Simulation summary

We ran r2SCAN+rVV10 on the orthorhombic silicon dioxide(100) surface (Cmc2_1) and found that its surface formation energy is 1.7 J/m². Experiment gives SiO2 (amorphous) a mean surface energy of 0.26 J/m² (296 K, total surface energy (enthalpy), heat of solution).
When the triclinic AgSbSe(1-11) surface (P-1) is calculated with r2SCAN+rVV10, the surface formation energy is 0.4 J/m².
When the (10-12) surface plane of hexagonal ScZrS2 (scandium zirconium sulfide) (P6_3/mmc) is calculated with r2SCAN+rVV10, the surface formation energy is 1.6 J/m².
We ran DFT (r2SCAN) on the (111) surface plane of cubic HfNi3H (hafnium nickel hydride) (Pm-3m) and found that its surface formation energy is 0.5 J/m².
We ran DFT (r2SCAN) on the (103) surface of MnTh2N4 (I4/mmm) and found that its surface formation energy is 1.7 J/m².
When the (100) surface of orthorhombic BiSbSe3 (Pnma) is calculated with r2SCAN+rVV10, the surface formation energy is 0.2 J/m².
When the (0001) surface of ScMo3Mn2Ru6Ga4 (R-3m) is calculated with DFT (r2SCAN), the surface formation energy is 2.3 J/m².
When the rhombohedral ZnGe(NH3)2S3(12-32) surface (R3) is calculated with DFT (r2SCAN) (remark: perhaps lowered by a distortion), the surface formation energy is 0.2 J/m².
We ran DFT (r2SCAN) on the cubic Ru-Mn-Al compound Ru2MnAl(110) surface (Fm-3m) and found that its surface formation energy is 2.6 J/m².
When the tetragonal Zr-Fe-Co-Al compound ZrFeCo4Al2(101) surface (I4_1/amd) is calculated with DFT (r2SCAN), the surface formation energy is 2.5 J/m².
We ran DFT-PBEsol on the tetragonal V-Fe compound VFe(100) surface (I4/mcm) and found that its surface formation energy is 2.7 J/m².
We ran DFT (r2SCAN) on the orthorhombic Mn-Co compound MnCo(001) surface (Imma) and found that its surface formation energy is 2.2 J/m².